* the reaction CH3CH* → CH3* + CH* on N/Ti-terminated TiN(100): rev-vdW-DF2 (remark: not checked against measurements) Δ_rE for separately adsorbed species 0.65 eV
* the reaction PF3* → PF2* + F* on Si-terminated CoSi2(111): r2SCAN+rVV10//rev-vdW-DF2 (remark: not checked against measurements) Δ_rE for separately adsorbed species 0.10 eV
* SiHOCH(CH3)2(ads) → CH3CH(CH3)O(ads) + SiH(ads) on C54-phase TiSi2(111) with Si termination: rev-vdW-DF2 (remark: not checked against measurements) Δ_rE for separately adsorbed species 0.14 eV
* the reaction Al(CH3)2Cl* → Al(CH3)Cl* + CH3* on Cu(111): r2SCAN+rVV10//rev-vdW-DF2 (remark: this method puts whole depositions too far uphill) Δ_rE for separately adsorbed species 0.19 eV
* the reaction Ru(EtCp)2* + O* → Ru(cyclo[C(CHCH3)CHCHCHCH])(EtCp)* + OH* on Ru(0001): rev-vdW-DF2 (remark: this method puts whole depositions too far uphill) Δ_rE for separately adsorbed species -1.30 eV
* otherwise clean Si(001)-(2×1) with one subsurface C atom directly below the reaction site, reaction SiH2* → SiH* + H* (decomposition of an adsorbed fragment; the group's H moves to a surface Si atom that is bonded to its site) bridging neighbouring atoms of two dimers in one row (Si and Si), 2.36 nm² cell: RPBE//r2SCAN+rVV10 (remark: not checked against measurements) reaction energy for forming the product at the most favourable site found -0.67 eV
* RhH(PF3)3* dissociation to Rh(PF3)3* + H* on Si-terminated RhSi(011), a MnP-type structure indexed with b < a < c: RPBE//rev-vdW-DF2 (remark: this method puts whole depositions too far uphill) Δ_rE for separately adsorbed species -0.42 eV
* amorphous HfO2 with 6.7 OH per nm², reaction O-H* + Hf(MeCp)2Me(OMe) → O-Hf(MeCp)2Me* + MeOH (Hf(MeCp)2Me(OMe) = methoxo(methyl)bis(methylcyclopentadienyl)hafnium) at a full inhibitor layer of bis(dimethylamino)dimethylsilane (bound by SiMe2(NMe2)2 + H* → SiC4H12N* + C2H7N; 1.7 per nm²), 1.19 nm² cell: HSE06-D3(BJ)//r2SCAN+rVV10 (remark: not checked against measurements; a product has no bond to the surface, and might desorb; a surface atom is drawn up, over an unknown barrier; one patch of a glass that a learned potential made) reaction energy from the separated reactants to the adsorbed products 0.48 eV, E(separated products) − E(separated reactants) 1.47 eV